First-principles data

With r2SCAN+rVV10, we obtain for the etch step (*O)3SiF + HF(g) → (*O)2SiF2 + *OH (HF breaking the Si-O back bond; biaxially strained by +2%) on (101) surface of α-cristobalite SiO2 with a single-silanol density of 4.9 nm⁻² (1.70 nm² cell) a change in zero-point energy from the adsorbed reactant to the transition state of -0.08 eV, a zero-point vibrational energy (ZPVE) contribution to the transition state energy relative to isolated reactants of 0.01 eV, a vibrational zero-point correction to ΔE_ads of the unreacted molecule of 0.08 eV and a change in zero-point energy from the separated reactants to the product of 0.10 eV.
Calculations on the etch step (*Si)GeBr3 + HBr(g) → *SiH + GeBr4(g) (HBr breaking the last Ge-Si back bond) on Si(111), with one H on each top Si atom (1.15 nm² cell) with r2SCAN+rVV10 yield a change in zero-point energy from the adsorbed reactant to the transition state of -0.07 eV, a zero-point vibrational energy (ZPVE) contribution to the transition state energy relative to isolated reactants of -0.04 eV, a vibrational zero-point correction to ΔE_ads of the unreacted molecule of 0.03 eV and a zero-point contribution to ΔE_rxn from separated reactants to separated products of 0.06 eV.
With r2SCAN+rVV10, we obtain for the etch step (*N)SiF3 + HF(g) → *NH + SiF4(g) (HF breaking the last Si-N back bond, with a neighbouring group of the surface as the proton's relay; once the site has reacted with 2 HF; the site also has a dative bond to *NH2) on β-Si3N4(10-10) surface with 4.5 NH2 groups and 4.5 NH groups per nm² (1.32 nm² cell) a change in zero-point energy from the adsorbed reactant to the transition state of -0.11 eV, a zero-point vibrational energy (ZPVE) contribution to the transition state energy relative to isolated reactants of -0.05 eV, a vibrational zero-point correction to ΔE_ads of the unreacted molecule of 0.06 eV and a zero-point contribution to ΔE_rxn from separated reactants to separated products of 0.05 eV.